First-principles data

Calculations on a surface O atom (bonded to 4 Cu; 2.5 Å below the surface's top heavy atom; one of 4 alike) of bare Cu2O (111) substrate with r2SCAN on r2SCAN+rVV10 geometries (remark: another termination may be more stable; the surface is metastable, as it has a lower form) yield an O Bader charge (ground state) of -1.09 e and a Bader charge on O in the core-hole state, including the charge of the hole of -0.75 e.
Calculations on Cl2 adsorbed on Si(111), with one H on each top Si atom (coverage 0.87 per nm², intact) with rev-vdW-DF2//r2SCAN+rVV10 (remark: not checked against measurements; at best metastable, as a reacted form is lower in r2SCAN+rVV10) yield an adsorption energy, negative when adsorption is favourable of -0.25 eV.
With RPBE//rev-vdW-DF2, we obtain for the formation of Mo(CH3C(O)CC(CH3)O)(acac)2* + H* from Mo(acac)3* on Mo(110) (acac: acetylacetonate) (remark: this method puts whole depositions too far uphill) a surface reaction energy ΔE, each adsorbate in its own cell of 0.04 eV.
Calculations on interstitial O at the Σ5 (210)[001] symmetric tilt grain boundary in fcc Cu (one O atom per 0.14 nm² of boundary, pulled along its normal at 0 K with the lateral lattice held, 30-site bicrystal 3.6 Å across at its narrowest with boundaries 12 Å apart, strain counted from the clean bicrystal's length, tension positive) with GGA-PBEsol (remark: a rearranged structure's, as it has already given way in part) yield an axial stress at an applied strain of 9% of 6.1 GPa, an axial stress at an applied strain of 12% of 10.3 GPa, an axial stress at an applied strain of 13.5% of 12.0 GPa and an axial stress at an applied strain of 14.25% of 12.7 GPa.
Calculations on Zn in place of one Ni atom 2.0 Å below the ferromagnetic Ni(111) surface with rev-vdW-DF2 yield a height of Zn relative to the top atomic plane of the clean surface of -1.98 Å, an off-site relaxation distance of zinc of 0.02 Å, a shortest d(Zn–Ni) of 2.48 Å, a Bader charge on Zn of 0.31 e, a change in the slab's magnetic moment of -1.8 μB and a Δr_max (host atoms) of 0.05 Å.
With r²SCAN, we obtain for an O vacancy holding one H (charge 0; as H on metal; the missing O was bonded to 1 Ga and 2 Zn; nearest metals Ga at 1.7 Å, Zn at 2.1 Å, In at 2.6 Å, Zn at 3.0 Å and Zn at 3.4 Å) in InGaZnO4 (amorphous) (remark: not checked against measurements; a learned potential made the glass; this form is never the stable one in HSE06) an In, Ga and H hyperfine-induced ESR width (SD of the full spectrum about its centre) of 789.6 mT, a square root of the second central moment of the full EPR spectrum due to In, Ga and H hyperfine interactions without the nucleus contributing most of 16.5 mT and a spin participation ratio (as a fraction of a cell of about 170 atoms) of 0.026.
Calculations on gaseous Se(SiH3)⁻ (singlet, anion of: (silyl)selenium) with ωB97X-D3(BJ) yield an energy of zero-point vibrations of 0.677 eV, a lowest harmonic frequency of 466 cm-1 and a highest harmonic vibrational frequency of 2117 cm-1.
Calculations on wurtzite Al0.67Sc0.33N with Y on 8.33% of the cation sites ((0001) film at -1% biaxial strain, one quasi-random Al28Sc16Y4N48 cell) with r2SCAN+rVV10 yield a Q_Bader(Al), mean of 2.49 e, a Q_Bader(Sc), mean of 1.87 e, a Q_Bader(Y), mean of 1.96 e and a Q_Bader(N), mean of -2.24 e.
With PBE0-D3(BJ) on r2SCAN+rVV10 geometries, we obtain for one He atom in amorphous hydrogenated silicon carbonitride (a-SiCN:H) containing 21 at.% hydrogen (Si46N32C26H28 model) (at one cell's bottleneck, in a ring of 6 Si, 4 C and 2 N atoms, centred 1.35 Å from the nearest atom of the undisturbed glass, closest contact He to H 1.80 Å) (remark: not checked against measurements; the glass is a bond-switching model) an energy barrier for permeation from the gas phase to the highest saddle point on the most favourable path through the glass of 1.20 eV and a percolation barrier for diffusion through the glass, measured from the deepest site of 1.25 eV.
With ωB97M-V/SMD//B3LYP-D4 with no outer waters and a literature proton hydration energy, we obtain for the aqueous ligand substitution [As(OH)3] + H⁺ + Cl⁻ → [AsCl(OH)2] + H2O (remark: not checked against measurements, and ωB97M-V/SMD's mean absolute error on binding constants is 8.1 log units) a log K at 25 °C of 1.8 and a standard Gibbs free energy of reaction at 25 °C of -10.1 kJ mol⁻¹.
Calculations on Co(CO)3(NO)/Rh(111), clean surface (coverage 1.01 per nm², reacted: split into CoC2NO3 (on Rh) and CO (on Rh), 1 Co-C bond opened) with rev-vdW-DF2 (remark: the same calculation in r2SCAN+rVV10 missed its lab check; other products may be lower) yield a reactive adsorption energy E_ads vs. gas-phase adsorbate (more negative = stronger binding) of -3.78 eV.
With scalar-relativistic Hartree-Fock, we obtain for an isolated system of one neutral silicon atom and one neutral gallium atom (lowest electronic state found, relative to the separate atoms) (remark: not checked against measurements) a V(r = 0.2 Å) of 8284.2 eV, a V(r = 0.25 Å) of 5191.5 eV, a V(r = 0.3 Å) of 3397.7 eV, a V(r = 0.35 Å) of 2291.0 eV, a V(r = 0.4 Å) of 1594.8 eV and a V(r = 0.45 Å) of 1149.8 eV.
Calculations on CH4 adsorbed on W(110), with half a layer of O in threefold hollows (2×1) (coverage 0.88 per nm², intact) with r2SCAN+rVV10 yield a shortest non-bonded adsorbate H to surface W distance of 3.29 Å and a maximum change in C–H bond length upon adsorption of 0.004 Å.
With PBEsol on HSE06 geometries, we obtain for a pair made of O at the N position and C at the Si position in β-silicon nitride (space group P63/m) (charge -2, spin 1/2, on the N site with 3 Si at a mean 1.74 Å, about C1 symmetry, nucleus: Si with 4 N at 1.71 to 1.74 Å, 2.51 Å from the atom with the most spin) (remark: the isotropic part lacks core polarization) a ²⁹Si isotropic hyperfine coupling constant of -65.4 MHz and an A_dip(²⁹Si) (A∥ = A_iso + 2A_dip) of -3.76 MHz.
Calculations on an ordered monolayer of the phosphonic acid C12H24F3O3P (R-PO(OH)2 → RPO3H* + ½ H2, R = 12,12,12-trifluorododecyl) on bare (0001)-oriented ruthenium surface (4.54 molecules per nm², 2 per cell) with rev-vdW-DF2 (remark: this kind of calculation missed its lab check) yield a monolayer thickness (top atom of the uncoated surface to top atom of the molecules, excluding H) of 16.7 Å.
Calculations on a C atom (bonded to 2 H, C and Si) of intact adsorbed Si(nPr)Cl3 on a-Al2O3 (7.2 OH/nm²) (coverage 0.90 per nm²) with HSE06 ΔSCF on r2SCAN+rVV10 geometries (remark: not checked against measurements; one small patch, and a learned potential made the glass; the surface is metastable, as it has a lower form; at best metastable, as a reacted form is lower; a bond of the surface opens) yield a core-level C 1s binding-energy shift (relative to C bonded to 2 H, C and Si in gaseous Si(nPr)Cl3) of -1.32 eV.